First-principles data

compound, symmetry, case, method, remark, average electronic part of the relative permittivity, zero-frequency electronic refractive index (directional average)
PbMg₄SeTe₄, #139, at 4 GPa, PBEsol, doubtful, 12.28, 3.504